With HSE06 hybrid DFT, we obtain for the S_{O}–Al_{Hf} center in monoclinic hafnium oxide (P2₁/c) (remark: a level of Al_Hf–S_O may be missing) a pair binding energy (Al_{Hf} (q = -1) + S_{O} (q = +4) → (Al_{Hf}-S_{O}) (q = +3), positive means attraction) of 4.06 eV and a pair binding energy (Al_{Hf} (q = -1) + S_{O} (q = 0) → (Al_{Hf}-S_{O}) (q = -1), positive means attraction) of 1.47 eV.

Calculations on the Si_{Hf}–La_{Zr} center in HZO (Pc) (an ordered alloy) with HSE06 hybrid DFT yield a pair binding energy (La_{Zr} (q = -1) + Si_{Hf} (q = +1) → (La_{Zr}-Si_{Hf}) (q = 0), positive means attraction) of 0.73 eV and a pair binding energy (La_{Zr} (q = -1) + Si_{Hf} (q = 0) → (La_{Zr}-Si_{Hf}) (q = -1), positive means attraction) of 0.81 eV.

With HSE06 hybrid DFT, we obtain for the V_{Al}–F_{O} center in α-alumina (R3̄c) (remark: the host may rearrange around F_O–v_Al(+1); v_Al can rearrange into a lower defect) a pair binding energy (F_{O} (q = +1) + V_{Al} (q = 0) → (F_{O}-V_{Al}) (q = +1), positive means attraction) of 1.17 eV.

Calculations on Te on P's site next to Te on P's site in zinc-blende GaP (F-43m) with HSE06 hybrid DFT (remark: the host may rearrange around Te_P–Te_P(0)) yield a pair binding energy (Te_{P} (q = +1) + Te_{P} (q = +1) + 2 e⁻ → (Te_{P}-Te_{P}) (q = 0), positive means attraction) of 0.26 eV.